{"formula": "unsupported 6-cation-layer HfO2 (101) slab cleaved from the tetragonal P42/nmc phase", "case": "indexed on a 3.6 × 3.6 × 5.2 Å cell, bare, doped with 2 La for Hf and 1 O vacancy per 45 Å² cell, dopants in the second cation layer", "xc": "one-shot HSE06 on r2SCAN+rVV10 orbitals and geometries", "remark": "the same calculation in r2SCAN+rVV10 missed its lab check; the doped film is only metastable; includes the doped film's leaving its phase with the dopants in the middle", "seg. energy w.r.t. mid-film (negative means favorable) [eV per La]": 0.274}
{"formula": "YCuPb", "sg": "P63mc", "case": "r2SCAN structure", "xc": "r2SCAN + SOC + Boltzmann transport with a constant mean free path", "remark": "the same calculation in r2SCAN missed its lab check; the mean Hall coefficient's sign depends on the scattering that is assumed; so anisotropic that a polycrystal's value can lie far from the mean", "ordinary low-field Hall coefficient RH for B ∥ a at 295 K (negative for electrons) [×10⁻¹⁰ m³/C]": -40.2, "low-field ordinary Hall coefficient RH at 295 K for B ∥ c [×10⁻¹⁰ m³/C]": 7.61, "directional mean of the ordinary Hall coefficient for ωcτ ≪ 1 at 295 K (RH < 0 for electrons) [×10⁻¹⁰ m³/C]": -24.2}
{"formula": "C monomer on bare AlN(10-10)", "xc": "transition-state theory on rev-vdW-DF2 with r2SCAN+rVV10's prefactor", "remark": "the same calculation in r2SCAN+rVV10 missed its lab check on barriers; the program warned about an electronic state", "adatom hop rate per path along the easy diffusion direction at 25 °C [s⁻¹]": 1.5e-21, "adatom hop rate per path along the easy diffusion direction at 100 °C [s⁻¹]": 9.5e-15, "adatom hop rate per path along the easy diffusion direction at 250 °C [s⁻¹]": 5.7e-07, "adatom hop rate per path along the easy diffusion direction at 400 °C [s⁻¹]": 0.012}
{"formula": "intermediate in the aqueous cleavage of the Si-O bond of SiH2(OSiH3)-OSiH3 (a cluster model of hydrogen silsesquioxane) by acid hydrolysis with H3O⁺", "case": "3 further explicit waters, etchant at 1 mol/L, associative path; at this point: adduct", "xc": "ωB97M-V/SMD//B3LYP-D4", "Wiberg bond order between the central Si and the leaving O": 0.35, "central Si atomic charge (IAO) [e]": 1.34, "IAO charge on the leaving O [e]": -0.85}
{"formula": "extra Cu atom in borosilicate glass with four B to 15 Si", "case": "mean over cells' lowest sites", "xc": "PBEsol on r2SCAN geometries", "remark": "not checked against measurements; the glass is a bond-switching model", "(−/+) CTL above the VBM [eV]": 4.05}
{"formula": "gas-phase dissociation MoCpF2⁺ → MoF2 + Cp⁺", "xc": "ωB97M-V//ωB97X-D3(BJ)", "remark": "not checked against measurements; a ground state's spin is unsure", "dissociation energy (T = 0 K) [eV]": 4.80}
{"formula": "Li7Sn2", "sg": "Cmmm", "case": "r2SCAN structure, axes c < a < b", "xc": "LAK + Boltzmann transport with a constant mean free path", "remark": "the same calculation in r2SCAN missed its lab check; so anisotropic that a polycrystal's value can lie far from the mean", "apparent charge-carrier density from the modulus of the mean Hall constant at 295 K [×10²² cm⁻³]": 1.55, "carrier Hall mobility normalised to a mean free path of 1 nm at 295 K [cm² V⁻¹ s⁻¹]": 0.870}
{"formula": "surface reaction CCHCHCC_ads → CCHCHC_ads + C_ads over Rh(211)", "xc": "harmonic transition-state theory on rev-vdW-DF2", "remark": "this method missed its lab check on barriers", "log10 of the forward rate coefficient in s⁻¹ at 200 °C": -0.2, "log10 of the forward rate coefficient in s⁻¹ at 300 °C": 2.2, "log10 of the forward rate coefficient in s⁻¹ at 400 °C": 3.9, "log10(k_rev/s⁻¹) at 300 °C, per site at unit coverages": -0.7}
{"formula": "reaction Co(iPr-amd)* → Co(CH3CH(CH3)NC(CH3)NC(CH3)CH3)* + H* on Co/Si-terminated CoSi(100)", "case": "iPr-amd: N,N'-diisopropylacetamidinate", "xc": "optB88-vdW//rev-vdW-DF2", "remark": "the same calculation in rev-vdW-DF2 missed its lab check; the barrier may be too low, as DFT didn't follow the whole path", "reaction barrier measured from the adsorbed reactant [eV]": 1.22}
{"formula": "F-decorated O vacancy near the interface of amorphous HfO2 on amorphous In2O3", "case": "5.4 Å into the amorphous HfO2 from interface 1", "xc": "HISS", "remark": "one site in one model; shallow levels aren't counted", "stable charge q between the valence and conduction band edges of a-In2O3 [e]": 1}
{"formula": "Al-site Si at the coincidence interface of RhAl(110) on O-terminated α-quartz SiO2(0001)", "case": "one solute atom per 1.25 nm², matched at 10:6 surface cells, rotated by 0°, SiO2 strained by 0.9% and -1.1%", "xc": "RPBE", "remark": "the same calculation in r2SCAN missed its lab check; an idealized interface, with no sites tried inside the SiO2; the partner has distorted; the conductor would break within itself first; the fracture surfaces are metastable; the bare oxygen-rich face may have a lower form", "change in ideal work of separation per segregant atom, Rice-Wang thermodynamic model, segregant on the RhAl fracture surface (negative if embrittling) [eV]": -1.25}
{"formula": "amorphous phase of In-Ga-Zn-O with 5:1:3 cation stoichiometry", "case": "In atom (bonded to 5 O; 3.95 Å from the defect) at interstitial H (charge -1; as a hydroxyl; nearest metals In at 2.5 Å, In at 2.6 Å, In at 2.6 Å, In at 2.7 Å and Zn at 3.4 Å)", "xc": "HSE06 on r2SCAN geometries", "remark": "such values missed their lab check, which had only other elements; a learned potential made the glass; it may ionize in a larger cell; metals trap two of the electrons, and in HSE06 such forms are almost never as stable as charge +1; includes a lasting rearrangement of the glass; the sign means little, as η is near 1", "quadrupole coupling constant C_Q of ¹¹⁵In [MHz]": 251}
{"formula": "non-crystalline TiO2", "case": "one H2O molecule", "xc": "rev-vdW-DF2 on r2SCAN+rVV10 geometries", "remark": "not checked against measurements; a learned potential made the glass; for the intact gas, which may also react with the glass; in some cells the gas reacts beyond the saddle, or a lower path may be missing, or the gas only turns or shifts at the saddle", "median activation energy of permeability for 5 model cells (peak of the lowest-barrier path across the glass, gas-phase reference) [eV]": 1.57, "median migration energy Em of 5 model cells (deepest site to the peak of the lowest-barrier path across the glass) [eV]": 2.16}
{"formula": "amorphous phase of In-Ga-Zn-O with 1:1:2 cation stoichiometry", "case": "Ga atom (bonded to 4 O at 1.83 to 1.97 Å), defect-free, quenched sample 5", "xc": "r2SCAN", "remark": "such values missed their lab check; a learned potential made the glass", "C_Q (e²qQ/h) of ⁷¹Ga [MHz]": 14.8, "asymmetry parameter η of the electric field gradient tensor": 0.83}
{"formula": "TiN(100) (clean surface)", "case": "bis(ethylcyclopentadienyl)ruthenium adsorbed on a full inhibitor layer of isopropanol (bound by iPrOH → C3H7O* + ½ H2; 5.0 per nm²), less one molecule per cell,, 1.78 nm² cell", "xc": "transition-state theory on rev-vdW-DF2//r2SCAN+rVV10", "remark": "not checked against measurements; with estimated vibrations", "Arrhenius parameter Ea of molecular desorption at 250 °C [eV]": 0.57, "log10(k_des/s⁻¹) for molecular desorption at 150 °C": 11.5, "log10(k_des/s⁻¹) for molecular desorption at 250 °C": 12.8}
{"formula": "gas-phase dissociative ionization e⁻ + As(vinyl)2 → As(vinyl)⁺ + C2H3 + 2 e⁻", "xc": "PBE0-D3(BJ)//ωB97X-D3(BJ)", "remark": "not checked against measurements", "thermochemical onset at 0 K [eV]": 11.37}
{"formula": "Al(CH3)F* → AlF* + CH3* on Al-terminated Al3Ti(110)", "xc": "RPBE//rev-vdW-DF2", "remark": "this method puts whole depositions too far uphill", "ΔrE for separately adsorbed species [eV]": 0.57}
{"formula": "hydroxylated (-111)-oriented monoclinic HfO2 surface with 2.3 × 10¹⁴ terminal and 2.3 × 10¹⁴ bridging OH per cm²", "case": "band of the bend of OH bonded to Hf (one mode per cell) at the reacting site before the step O-H* + HfCl4 → O-HfCl3* + HCl, 1.3 nm² cell", "xc": "PBEsol", "remark": "not checked against measurements", "infrared intensity per cell for polarization perpendicular to the surface [km/mol]": 19}
{"formula": "EtI adsorbed on bare W(110)", "case": "coverage 0.88 per nm², reacted: split into C2H5 (on W) and I (on W), 1 I-C bond opened", "xc": "rev-vdW-DF2", "remark": "the same calculation in r2SCAN+rVV10 missed its lab check; other products may be lower", "ΔE_ads, reactive, from the gas phase (exothermic < 0) [eV]": -3.23}
{"formula": "free-standing (011) slab of monoclinic (P21/c) ZrO2 with 8 cation layers", "case": "at -1.5% biaxial strain, bare", "xc": "r2SCAN+rVV10", "remark": "not checked against measurements", "in-plane σ_bulk parallel to the 5.05 Å cell edge at the same strain (σ > 0 in tension) [GPa]": -4.39, "yy component of the bulk stress tensor at equal strain (x along the 5.05 Å cell vector, z along the film normal, positive for tension) [GPa]": -4.99, "in-plane shear stress along the 5.05 Å cell axis (absolute value, bulk reference at the same strain) [GPa]": 0.79, "tensile surface stress along the 5.05 Å in-plane lattice vector (compression negative) [N/m]": 0.28, "tension-positive surface stress at right angles to the cell's 5.05 Å side [N/m]": 5.37, "absolute off-diagonal component of the surface stress tensor, with one axis along the 5.05 Å cell edge [N/m]": 0.96}
{"formula": "stack of MoS2, WS2 and WS2 (bottom to top) in AbA BaB CbC stacking", "case": "sites lettered from the bottom, anions in capitals, strained to a common lattice", "xc": "optB86b-vdW", "remark": "not checked against measurements", "interplanar spacing across the van der Waals gap between layers 1 and 2 from the bottom [Å]": 3.067, "interplanar spacing across the van der Waals gap between layers 2 and 3 from the bottom [Å]": 3.069}
{"formula": "GeCl3 + HCl abstraction channel of the gas-phase H + GeCl4 reaction", "xc": "ωB97X-D3(BJ)", "interatomic distance R(H-Cl) of the newly created bond in the second product [Å]": 1.28, "Mayer's bond order for the new hydrogen-chlorine bond in the second-listed product": 0.99}
{"formula": "HfO2/SiO2/Si0.75Ge0.25(001) (channel strained to Si)", "case": "Si dangling bond (backed by two Si and one Ge) (charge -1; 0.1 Å into the Si0.75Ge0.25 from the Si0.75Ge0.25/SiO2 interface at the channel's upper face; nearest its centre are Si at 0.0 Å, Si at 2.4 Å and Si at 2.4 Å) in a stack", "xc": "PBEsol on HSE06 geometries", "remark": "atoms' shifts narrowly missed their lab check; one small model of the interface; the alloy is an ordered stand-in", "defect-induced Ge 2p BE shift in the initial-state approximation (one atom, 3.8 Å from the defect center) [eV]": -0.35, "defect-induced Ge 2p BE shift in the initial-state approximation (one atom, 3.9 Å from the defect center) [eV]": -0.35, "defect-induced O 1s BE shift in the initial-state approximation (one atom, 4.0 Å from the defect center) [eV]": -0.29, "mean defect-induced chemical shift of the silicon 2p binding energy (initial state, 2 atoms at 4.0 Å from the defect centre) [eV]": -0.33, "defect-induced Si 2p BE shift in the initial-state approximation (one atom, 4.1 Å from the defect center) [eV]": -0.31, "defect-induced O 1s BE shift in the initial-state approximation (one atom, 4.1 Å from the defect center) [eV]": -0.16}
{"formula": "Zr", "sg": "P6_3/mmc", "case": "Li replacing Zr at the I2 fault, (0001) plane,", "xc": "r2SCAN", "remark": "this method missed its lab check", "Δγ per 1% of sites (dilute random solution estimate) [mJ/m²]": -3.3}